Calculated properties

* hexagonal YSi3 (P-6m2, no. 187): r²SCAN theoretical density 3.58 g cm⁻³, energy relative to competing phases 135 meV atom⁻¹, crystal binding energy relative to isolated atoms 4.88 eV atom⁻¹, DOS at the Fermi level 0.21 per eV per atom